Simulation summary

We ran DFT-PBE on a sheet of Bi2Te3 (bismuth telluride) (biaxially strained in plane by +0.75%) and found that its EA is 4.6 eV.
We ran DFT (r2SCAN) on a sheet of GaTe (gallium telluride) and found that its EA is 3.4 eV.
When a sheet of WSSe (uniaxially strained by +1.5% along a shortest lattice vector, transverse dimensions unchanged) is calculated with DFT-PBEsol (remark: doubtful), the EA is 3.4 eV.
When a sheet of InSbSTe2 (in the BiSbSTe2 lattice) is calculated with DFT-PBEsol (remark: doubtful), the EA is 4.4 eV.
We ran hybrid DFT (HSE06) on a sheet of TiMo3S6Se2 (remark: doubtful: the step to a band edge, which was taken from another method's bands, may not hold here) and found that its EA is 5.7 eV.
When a sheet of HfS2 is calculated with DFT-PBE, the EA is 5.1 eV.
We ran DFT-PBE on a sheet of WS2 (+3% biaxial strain in its plane) and found that its EA is 4.4 eV.
When a sheet of HfZrSn4S12 (uniaxial strain ε_xx = +1%, x ∥ shortest lattice vector) is calculated with LAK, the EA is 5.5 eV.
When a sheet of SnGeBi4Te8 is calculated with DFT-PBE, the EA is 4.3 eV.
We ran DFT-PBEsol on a sheet of Sb2SeTe2 (remark: doubtful) and found that its EA is 4.7 eV.
We ran DFT-PBEsol on a sheet of ZnSiCl6 and found that its EA is 3.6 eV.
When a sheet of MoSSe (-3% biaxial strain in its plane) is calculated with SCAN, the EA is 3.9 eV.